Computed values

When one Pt atom on free-standing monolayer h-BN with a single N vacancy is calculated with HSE06+rVV10 on r2SCAN+rVV10 geometries (remark: not checked against measurements; leaving the opening costs more), the through-sheet diffusion barrier from above, starting at the landing site is 4.17 eV and the through-layer migration barrier for an atom landing on the lower face, relative to its landing site is 4.17 eV.
When one Hf atom on free-standing monolayer 1H-WS2 with two neighbouring empty S columns is calculated with HSE06+rVV10 on r2SCAN+rVV10 geometries (remark: not checked against measurements; leaving the opening costs more), the penetration barrier through the sheet from the landing site is 3.41 eV.
When one Li atom on free-standing monolayer 1H-WS2 with one W vacancy is calculated with r2SCAN+rVV10 (remark: not checked against measurements; a trap on the path costs more to leave; leaving the opening costs more), the penetration barrier through the sheet from the landing site is 0.04 eV.
We ran HSE06+rVV10 on r2SCAN+rVV10 geometries on one Pb atom on free-standing monolayer 1H-WSe2 with two Se vacancies, one in each face and as close as they can be (remark: not checked against measurements) and found that its penetration barrier through the sheet from the landing site is 3.31 eV.
We ran r2SCAN+rVV10 on one Mn atom on free-standing monolayer 1H-WS2 with two S vacancies, one in each face and as close as they can be (remark: not checked against measurements; assumes that the spin changes freely) and found that its penetration barrier through the sheet from the landing site is 4.16 eV.
We ran RPBE on r2SCAN+rVV10 geometries on one Y atom on free-standing monolayer 1H-MoTe2 with two Te vacancies, one in each face and as close as they can be (remark: not checked against measurements; a trap on the path costs more to leave; leaving the opening costs more) and found that its penetration barrier through the sheet from the landing site is 0.95 eV.
When single Ru atom on freestanding 1H-MoS$_2$ monolayer with two adjacent S vacancies in the top S layer is calculated with rev-vdW-DF2 on r2SCAN+rVV10 geometries (remark: not checked against measurements; from below, a trap on the path costs more to leave), the through-sheet diffusion barrier from above, starting at the landing site is 2.79 eV and the through-layer migration barrier for an atom landing on the lower face, relative to its landing site is 0.89 eV.
When single W atom on unsupported graphene with a six-carbon pore, one hexagon in size, whose 6 pore-edge atoms are substituted by O is calculated with rev-vdW-DF2 on r2SCAN+rVV10 geometries (remark: not checked against measurements; assumes that the spin changes freely), the penetration barrier through the sheet from the landing site is 1.16 eV.
We ran r2SCAN+rVV10 on one Mo atom on free-standing monolayer h-BN with a single B vacancy, at 2% biaxial tension (remark: not checked against measurements; leaving the opening costs more) and found that its penetration barrier through the sheet from the landing site is 1.78 eV.
When Bi single atom on suspended monolayer h-BN with a single V_N defect is calculated with r2SCAN+rVV10 (remark: not checked against measurements), the through-sheet diffusion barrier from above, starting at the landing site is 7.92 eV and the through-layer migration barrier for an atom landing on the lower face, relative to its landing site is 7.92 eV.
When an isolated Pd atom on free-standing Stone-Wales-defected graphene is calculated with rev-vdW-DF2 on r2SCAN+rVV10 geometries (remark: not checked against measurements; the highest hop lies on one face, not in the crossing; assumes that the spin changes freely), the penetration barrier through the sheet from the landing site is 4.66 eV.
When one aluminum atom on an unsupported 1H-phase MoSe$_2$ monolayer with one selenium vacancy on the upper side is calculated with HSE06+rVV10 on r2SCAN+rVV10 geometries (remark: not checked against measurements; assumes that the spin changes freely), the through-sheet diffusion barrier from above, starting at the landing site is 2.80 eV and the through-layer migration barrier for an atom landing on the lower face, relative to its landing site is 1.66 eV.